Calculated properties

Calculations on CrAs₂O₇ (P2₁/c, no. 14) with r2SCAN+U yield a formation energy of -1.52 eV/atom.
Calculations on RbBeVO4 (F-43m) with r²SCAN yield a formation energy of -2.68 eV/atom.
With r²SCAN, we obtain for LaYNi2P2 (P-3m1) a formation energy of -1.30 eV/atom.
With r²SCAN, we obtain for NaBaZn₃As₃ (P4/nmm, no. 129) a formation energy of -0.71 eV/atom.
Calculations on KCu₄S₃ (P4/mmm, no. 123) with GGA-PBE yield a formation energy of -0.41 eV/atom.
Calculations on Th2SiTe2 (P-3m1) with r2SCAN+rVV10 yield a formation energy of -1.03 eV/atom.
With r²SCAN, we obtain for Th2Mn2Co15 (R-3m) a formation energy of -0.09 eV/atom.
With r2SCAN+U+rVV10, we obtain for TlMnCl₃ (Pnma, no. 62) a formation energy of -1.47 eV/atom.
Calculations on spinel MnO₂ with GGA-PBE yield a formation energy of -1.62 eV/atom. When MnO2 (phase not stated) is measured, the formation enthalpy is -520.1 kJ/mol (298 K).
Calculations on Li4P2Se6 (P-31m) with r2SCAN+rVV10 yield a formation energy of -0.85 eV/atom.
Calculations on LiMg₃Sn₂ (Pn3̄m, no. 224) with GGA-PBE yield a formation energy of -0.19 eV/atom.
Calculations on KMn₄AsS₃ (Amm2, no. 38) with r2SCANh yield a formation energy of -1.05 eV/atom.
With LAK, we obtain for KBaMg₃P₃ (P4/nmm, no. 129) a formation energy of -0.95 eV/atom.
With r2SCAN+rVV10, we obtain for Lu₂O₃ (Pnma, no. 62) a formation energy of -3.83 eV/atom. As measured, Lu2O3 (C-type (bcc), Ia-3) has a formation enthalpy of -1879 kJ/mol (298.15 K).
Calculations on NiCoTe₂ (P3̄m1, no. 164) (NM calculation) with r²SCAN yield a formation energy of -0.04 eV/atom.
Calculations on Zn3Mn2F12 (C2/m) with r2SCAN+U+rVV10 yield a formation energy of -2.65 eV/atom.